Computed values

* O vacancy near the amorphous SiO$_{2}$/β-Ga$_{2}$O$_{3}$($\bar{2}$01) interface, 0.9 Å into the β-Ga2O3 from interface 2, total charge +1, reaction: H in the O vacancy → the vacancy + H on a nearby anion: HISS + transition-state theory with a kT/h prefactor (remark: one path at one site in one model; the products have a lower arrangement; not checked against measurements) base-10 logarithm of the reverse rate constant (s⁻¹) including zero-point energy at 125 °C 7.9, base-10 logarithm of the reverse rate constant (s⁻¹) including zero-point energy at 400 °C 10.2
* SiO$_{2}$/Si(001) interface (model 2), Si dangling bond (backed by three Si, a model of the Pb1 centre) near the interface, 1.1 Å into the Si from interface 2, total charge +1, reaction: Si-H → H in one of that atom's back bonds: HISS + transition-state theory with a kT/h prefactor (remark: one path at one site in one model; the same calculation in HSE06 missed its lab check) base-10 logarithm of the reverse rate constant (s⁻¹) including zero-point energy at 125 °C 7.4, base-10 logarithm of the reverse rate constant (s⁻¹) including zero-point energy at 400 °C 9.9
* a Si dangling bond (backed by two Si and one O) near the interface of Al2O3 on Si(001), 0.6 Å into the Si from interface 2, the lower (001) face of Si against Al2O3, total charge 0, reaction: Si• + NH3 → Si-NH2 + H: RPBE + transition-state theory with a kT/h prefactor (remark: one path at one site in one model; the bonds that change differ from those named; the released atom ends up bonded, not free; not checked against measurements) base-10 logarithm of the reverse rate constant (s⁻¹) including zero-point energy at 125 °C 2.7, base-10 logarithm of the reverse rate constant (s⁻¹) including zero-point energy at 400 °C 7.1
* V_O near the interface of SiO$_{2}$ on Si$_{0.75}$Ge$_{0.25}$(001), Si$_{0.75}$Ge$_{0.25}$ lattice-matched in plane to Si, 0.9 Å into the Si0.75Ge0.25 from interface 1, total charge 0, reaction: Si-Si + H2O → Si-OH + H-Si: RPBE + transition-state theory with a kT/h prefactor (remark: one path at one site in one model; the bonds that change differ from those named; not checked against measurements) base-10 logarithm of the reverse rate constant (s⁻¹) including zero-point energy at 125 °C -4.0, base-10 logarithm of the reverse rate constant (s⁻¹) including zero-point energy at 400 °C 3.2
* Si DB backed by three Si atoms near the Si(001)/HfSiO$_{4}$ interface, 0.6 Å into the Si from interface 1, the upper (001) face of Si against HfSiO4, total charge +1, reaction: Si-H + H in a bond of the channel → bare Si + H2: HISS + transition-state theory with a kT/h prefactor (remark: one path at one site in one model; the H2 is bound to the site; the same calculation in HSE06 missed its lab check) base-10 logarithm of the reverse rate constant (s⁻¹) including zero-point energy at 125 °C 6.2, base-10 logarithm of the reverse rate constant (s⁻¹) including zero-point energy at 400 °C 9.2